Crystal; Space group; Case; Method; Remark; Result
Ga3In4P3As4; R3m; +1.5% [0001] uniaxial strain; DFT (PBEsol); -; "energy relative to the unstrained structure 1.900 meV per atom; uniaxial stress (tension positive) 1.651 GPa"
Pd2W; Immm; (001) in-plane biaxial strain of +2%; EAM (force field); -; "energy relative to the unstrained structure 10.96 meV per atom; mean biaxial stress (tension positive) 5.369 GPa"
Cs2PoI6; I4/m; +4.5% biaxial strain in the (001) plane; BLYP+D3; doubtful; "energy relative to the unstrained structure 12.50 meV per atom; mean biaxial stress (tension positive) 0.774 GPa"
gamma′-AlNi3; -; (110) in-plane biaxial strain of +3.6%; SevenNet-l3i5 (machine-learned potential); -; "energy relative to the unstrained structure 28.73 meV per atom; mean biaxial stress (tension positive) 10.86 GPa"
SrBa2Cl6; P-62m; +3% [1-100]/[0001] shear strain; DFT (LDA); -; "energy relative to the unstrained structure 1.734 meV per atom; shear stress 0.719 GPa"
rock-salt ZnO; Fm-3m; ε = +1% along [001], all other strain components zero; DFT (r2SCAN); -; "energy relative to the unstrained structure 0.763 meV per atom; uniaxial stress (tension positive) 2.466 GPa"
AlGa4In2P7; Imm2; +1% [100] uniaxial strain; DFT (r2SCAN); -; "energy relative to the unstrained structure 0.849 meV per atom; uniaxial stress (tension positive) 1.243 GPa"
AlInSb2; P3m1; -2.25% biaxial strain parallel to (0001), zero out-of-plane strain; DFT (PBEsol); -; "energy relative to the unstrained structure 12.41 meV per atom; mean biaxial stress (tension positive) -2.904 GPa"